Within r²SCAN+rVV10, BaSrZnTeO6 in P4_2/nnm, tetragonal is found to have a density of 6.62 g/cm3, a ΔE vs. competing phases of 9 meV/atom and a cohesive energy of 4.84 eV per atom.
Within DFT (r2SCAN), BeRh2S4 in Fd-3m, cubic is found to have a density of 5.03 g/cm3, a ΔE vs. competing phases of 67 meV/atom and a cohesive energy of 4.51 eV per atom.
Mg2Ag7Ga3 in P-3m1, trigonal was studied in DFT (r2SCAN), where its density equals 8.25 g/cm3, its ΔE vs. competing phases equals 22 meV/atom, its cohesive energy equals 2.74 eV per atom and its density of states at the Fermi level equals 0.23 per eV per atom.
Within DFT (r2SCAN), NaBC in P6_3/mmc, hexagonal is found to have a density of 2.69 g/cm3, a ΔE vs. competing phases of 19 meV/atom and a cohesive energy of 5.08 eV per atom.
NiPd4InAs in P4/mmm was studied in DFT (r2SCAN), where its density equals 10.25 g/cm3, its ΔE vs. competing phases equals 73 meV/atom, its cohesive energy equals 4.16 eV per atom and its density of states at the Fermi level equals 0.17 per eV per atom.
Within r²SCAN+U+rVV10, Co8AlTi3TcSi16O51 in P1 is found to have a density of 2.79 g/cm3 and a ΔE vs. competing phases of 95 meV/atom.
B13C3N12 in P-6, hexagonal was studied in DFT (r2SCAN), where its density equals 2.15 g/cm3, its ΔE vs. competing phases equals 96 meV/atom and its cohesive energy equals 6.83 eV per atom.
FeHfTe in F-43m was studied in DFT (r2SCAN), where its density equals 11.03 g/cm3, its ΔE vs. competing phases equals 282 meV/atom and its cohesive energy equals 4.77 eV per atom.